Simulation summary

revPBE predicts that a v_P× center (3-fold site) in MoNiP (molybdenum nickel phosphide) (#189) (27-atom supercell) has a near-Fermi-level density of states (DOS, window half-width ≈ 0.4 eV) of 0.648 states/eV per atom. DFT-PBE predicts that a Co_Cu center in hcp Cu (#194) (1-in-36 replacement) has a near-Fermi-level density of states (DOS, window half-width ≈ 0.4 eV) of 0.344 states/eV per atom, a near-EF spin polarization of -14.87 %, a net magnetic moment of the simulation cell (spin only) of 0.825 μ_B and a largest local magnetic moment (spin contribution) of 1.025 μ_B. DFT-PBE predicts that a neutral In vacancy (3-fold site) in In2NAs (R3m) (52-atom cell) has a near-Fermi-level density of states (DOS, window half-width ≈ 0.4 eV) of 0.191 states/eV per atom. DFT-PBEsol predicts that a Se_P center in Ru2PSb (#31) (25% Se substitution) (remark: doubtful: the average over energy may be far from the value at the Fermi level itself, and can even change the other way) has a near-Fermi-level density of states (DOS, window half-width ≈ 0.4 eV) of 0.623 states/eV per atom. PW91 gives an As_S center in Cd2SSe (#166) (25% As substitution) a near-Fermi-level density of states (DOS, window half-width ≈ 0.4 eV) of 0.222 states/eV per atom. DFT-PBE gives WRuIr2O8 (tungsten ruthenium iridium oxide) (#65) a near-Fermi-level density of states (DOS, window half-width ≈ 0.4 eV) of 0.399 states/eV per atom. DFT-PBEsol gives rock-salt LaS (Fm-3m) a near-Fermi-level density of states (DOS, window half-width ≈ 0.4 eV) of 0.515 states/eV per atom. DFT-PBEsol gives a v_Hf× center in Co2HfSi2 (cobalt hafnium silicide) (#139) (25-atom supercell) a near-Fermi-level density of states (DOS, window half-width ≈ 0.4 eV) of 0.528 states/eV per atom. optB88-vdW gives a W_i× center in WTaS3Te (#156) (24-atom supercell) a near-Fermi-level density of states (DOS, window half-width ≈ 0.4 eV) of 0.383 states/eV per atom. LAK predicts that intermetallic ZrNi4Zn (#216) has a near-Fermi-level density of states (DOS, window half-width ≈ 0.4 eV) of 0.645 states/eV per atom. DFT-PBE predicts that a v_Hf× center in HfZrC2 (hafnium zirconium carbide) (#123) (32-atom supercell) has a near-Fermi-level density of states (DOS, window half-width ≈ 0.4 eV) of 0.266 states/eV per atom. DFT-PBEsol gives intermetallic WMoCuAl5 (#123) a near-Fermi-level density of states (DOS, window half-width ≈ 0.4 eV) of 0.189 states/eV per atom.